{"formula": "Hf2CN", "sg": "R-3m", "xc": "phonons alone in PBEsol, at 300 K", "electron λ_mfp(300 K) [nm]": 10.5}
{"formula": "titanium tin carbide MAX phase", "xc": "phonons alone in PBEsol, at 300 K", "electron λ_mfp(300 K) [nm]": 10.7}